Calculated properties

Q: What does r2SCAN+SOC give for a neutral Hf vacancy in HfZr3Sb2P2 (space group P3m1) (32-atom cell)?
A: The electronic DOS in a window of about ±0.4 eV centered on the Fermi energy is 0.429 states/eV per atom.

Q: What does DFT (r2SCAN) give for Ni substituting for Co (6-fold site) in Zr4Co7Ge6 (space group Im-3m) (1 in 14)?
A: The unit cell dimension a is 7.837 Å, the average bond length at the dopant site (6 nearest neighbors) is 2.526 Å and the relative change in volume per atom is 0.446 %.

Q: What does r2SCAN+SOC give for a neutral H_i center in La2PTe (space group R-3m) (28-atom supercell, elemental reference states) (remark: doubtful: it includes the strain energy of another functional's geometry)?
A: The formation energy E_f is -0.2 eV.

Task: estimate the MS2 result for S substituting for Se (next to 6 Ge) in Sn2Ge5Se2Te5 (space group Cm) (1 in 6) (remark: doubtful: it includes the strain energy of another functional's geometry).
Answer: energy of substitution 0.1 eV

Q: What does WC give for Cd2Zn3S3Se2 (space group Imm2) (remark: doubtful: it includes the strain energy of another functional's geometry)?
A: The E_form is -0.7 eV/atom.

Task: estimate the DFT (PBEsol) result for Si4Y3 (space group Cmcm).
Answer: E_form -0.8 eV/atom

Task: estimate the SOGGA result for Al2Cr2V3(10-11) surface (space group R-3m) (14.3-Å-thick slab) (remark: doubtful).
Answer: electronic DOS in a window of about ±0.2 eV centered on the Fermi energy 0.898 states/eV per atom, spin polarisation near the Fermi level 9.40 % and highest spin moment of any atom 3.103 Bohr magnetons

Task: estimate the EV93 result for Se4SnV (space group C2/m).
Answer: net spin moment 0.2 μ_B/atom

Task: estimate the DFT (r2SCAN) result for Cd5O6Zn(010) surface (space group C2/m) (14.7-Å-thick slab).
Answer: mean NN distance 2.222 Å, slab thickness d between the centres of the outermost atoms 12.99 Å and minimum interatomic distance 2.060 Å

Task: estimate the DFT (r2SCAN) result for a P_Se center (site 4 of 4) in Cu6S8Se4Sn3Zn3 (space group Cm) (25% P doping).
Answer: unit cell dimension a 7.781 Å, b 7.663 Å, length of lattice vector c 17.05 Å, average bond length at the dopant site (4 nearest neighbors) 2.319 Å and relative change in volume per atom -1.039 %

Q: What does DFT (PBEsol) give for an Al_Si center (site 2 of 2) in C5Nb2Si2Zr (space group P3m1) (site fraction 1/8)?
A: The electronic DOS in a window of about ±0.4 eV centered on the Fermi energy is 0.274 states/eV per atom.

Q: What does PBEsol+D3(BJ) give for BeTe2Zn(11-20) surface (space group P3m1) (8.2-Å-thick slab) (remark: doubtful: it includes the strain energy of another functional's geometry)?
A: The E_surf is 0.6 J m-2.

Task: estimate the hybrid DFT (HSE06) result for the (001) surface of Ti2Ta2C3 (space group C2/m) (5.2 Å film).
Answer: electronic DOS in a window of about ±0.2 eV centered on the Fermi energy 0.407 states/eV per atom

Task: estimate the TM result for SnSeS (space group Pc) (remark: doubtful: it includes the strain energy of another functional's geometry).
Answer: E_form -0.4 eV/atom

Task: estimate the HSEsol result for GaPdRuZr(100) surface (space group I-4m2) (4.2-Å-thick slab) (remark: doubtful: it includes the strain energy of another functional's geometry).
Answer: E_surf 1.9 J m-2

Task: estimate the DFT (PBEsol) result for SrCaAuN (space group Cmcm).
Answer: incompressibility 59 GPa